Formula; Symmetry; System; Method; Remark; Computed bandgap [eV]; experiment
(100) LaZnRhGe2 surface; I-4m2, #119; 6.2 Å thick film; optB88-vdW; -; 0.0; -
MgTi2C; R3m; (11-20) surface, 4.6 Å film; HSE06; -; 0.0; -
MgZn5O6; C2/m; (100) surface, 12.8 Å film; HISS; -; 3.6; -
Ba2InGaO5; Ima2, #46; -; HSE06; -; 3.0; -
V2Pt3Pd; Cmmm; (100) surface, 7.7 Å film; HSE06; -; 0.0; -
(11-20) Na2TiTeO6 surface; R-3, #148; 10.8 Å thick film; HSE06; -; 3.8; -
Ba2Cu3AuP8; C2, #5; -; HSE06; -; 0.7; -
LaPtBi (lanthanum platinum bismuthide); P6_3mc, #186; -; v2-sregTM; -; 0.0; -
BaCu2GaS4; I-42m; (100) surface, 6.3 Å film; r2SCAN+D3(BJ)-ATM+SOC; -; 0.0; -
AgCl (silver monochloride); P4_2/mnm, #136; (110)-oriented surface, 17.5 Å thick film; HSE06; doubtful: the cells may differ in a second way, such as a distortion that only some of them made, so their differences needn't come from the stated change; 2.8; bulk AgCl (Fm-3m): band gap = 3.2 eV (indirect)
Se (elemental selenium); -; film, in (001) orientation,, around 11 Å in thickness; LDA; -; 0.0; -
La5AgZn4; -; film, in (110) orientation,, around 8 angstroms thick, outermost silver swapped out for copper; HSE06; -; 0.0; -
TiCoAl; I4mm; (100) surface, 8.5 Å film; HSE06; -; 0.0; -
(11-20) LaPt4CuGa2 surface; R-3m, #166; 8.5 Å thick film; HSE06; -; 0.0; -
SrTcO3; C2/m, #12; -; SOGGA; -; 0.4; -
Y2IrSi2; -; film, in (100) orientation,, with a thickness of about 13 Å, orientation given in the ordered crystal's own axes; r²SCAN; -; 0.0; -
(010) ScWN3 surface; P2_1/m, #11; 3.5 Å thick film; r²SCAN; -; 1.6; -
BaSrZnAl; R3m; (11-20) surface, 4.5 Å film; HSE06; -; 0.0; -
Al2CS; I-42d; (110) surface, 10.6 Å film; HISS; -; 2.6; -
(100) FePdP surface; P4/nmm, #129; 5.4 Å thick film; LDA; -; 0.0; -
(001) AgIn4 surface; I4/m, #87; 7.3 Å thick film; HSE06; -; 0.0; -
CdAt2; P-3m1; sheet, 2 layers; TPSS; -; 1.9; -
InGa3Al2N6; P31m; (10-10) surface, 9.6 Å film; HSE06; -; 3.1; -
AgAs2; P21/c; (110) surface, 11.9 Å film; HSE06; -; 0.0; -